DFT results

We ran PBEsol on Nb_Ag at the 1/2⟨110⟩ edge dislocation in silver (Ag) [Fm$\bar{3}$m, No. 225] (1/2⟨110⟩(111) slip system, dislocation line along ⟨112⟩, one defect every 9.9 Å along the dislocation) and found that its shortest interatomic distance to Nb in the bulk crystal is 2.86 Å and its Löwdin atomic charge on Nb (bulk) is -0.25 e.